| formula | system | theory | mean length of its Si–Si bonds with the surface prior to the kick [angstrom] | Si-F bond length within the group before the kick [angstrom] | initial net Bader charge of the group [e] |
|---|---|---|---|---|---|
| HF-modified Si(100) (1.7 HF nm⁻² added to the bare p(2×2) buckled-dimer surface) | recoil ejection of SiF from the surface, T = 0 K, supercell area 1.18 nm², outward normal recoil of the whole SiF species, with its Si atom 1.50 Å deeper than the topmost atom and 3 Si–Si bonds to the surface | r2SCAN meta-GGA | 2.38 | 1.62 | -0.04 |